DFT results

PBEsol ΔSCF on r2SCAN+rVV10 geometries run on bare Ru(0001), surface Ru atom (bonded to H and 9 Ru; level with the adsorbate-free surface's top heavy atom) beside the adsorbed product of the step Ru(EtCp)2 → Ru(EtCp)* + EtCp*, coverage 0.99 per nm² (remark: its lab check passed, but had no case like this; the product may have lower forms) finished: Ru 3d5/2 core-level binding energy relative to EF (calibrated against one experimental peak) = 279.78 eV, ΔBE(Ru 3d5/2) vs. the substrate peak = -0.21 eV